Calculated properties

Experimentally, CaO (Fm-3m) has a band gap of 7.0 eV. According to r²SCANh, CaO [F-43m] has a calculated band gap of 4.46 eV.
At the r2SCAN level, tetragonal B2CSe [I-42d] shows an electron effective mass of 0.33 electron masses.
At the PBEsol level, orthorhombic Nb6VAl [Cmmm] shows a bulk modulus of 175 GPa.
At the r2SCAN level, orthorhombic TaNbRuN3 [Amm2] shows a volume of 10.9 Å³ per atom.
At the PBEsol level, BaBeSbH [P3m1] shows a formation energy of -0.66 eV per atom.
At the PBEsol level, monoclinic ordered Sr0.5Ca0.5LaPt4 [C2/m] shows a formation energy of -0.80 eV per atom.
At the HSE06 level, La3Sb2S [P-3m1] shows a volume of 31.4 Å³ per atom.
According to LDA, trigonal AgGaPH [P3m1] has a formation energy of 0.11 eV per atom.
At the PBE0+SOC level, rhombohedral Cd2ScBiO6 [R3] shows a calculated smallest direct gap of 3.507 eV, a shear modulus (Hill average) of 70.21 GPa, a Young's modulus (Hill average) of 183.3 GPa, an elastic constant C11 of 282.5 GPa, an elastic constant C12 of 136.8 GPa and an elastic constant C13 of 103.0 GPa.
At the HSE06 level, rhombohedral Ba2CaZn3O3S3 [R3] (-4.5% (0001) biaxial strain, out-of-plane dimension fixed) shows a calculated band gap of 4.19 eV.
According to r²SCAN+rVV10, monoclinic TeCl3 [Cm] (at p = 6 GPa) has a volume of 23.5 Å³ per atom.
At the r²SCAN+D3(BJ)-ATM level, tetragonal CuPO2 [I-42d] shows a volume of 11.4 Å³ per atom.
According to PET-MAD-S 1.6 (machine-learned potential), monoclinic Cs2CaCd2Se4 [C2/m] has a formation energy of -1.38 eV per atom.
At the mBEEF level, cubic Ca2TiPbO6 [Fm-3m] shows a formation energy of -2.51 eV per atom.
According to HLE17, Y3Co2Ga [P4/mmm] (-2.25% biaxial strain in the (001) plane, other dimensions held) (remark: doubtful) has a magnetic moment of 0.17 μB per atom.
At the SCAN level, cubic NbCo2Cu [Fm-3m] (biaxially strained by +1.5% in the (001) plane) shows a volume of 12.2 Å³ per atom.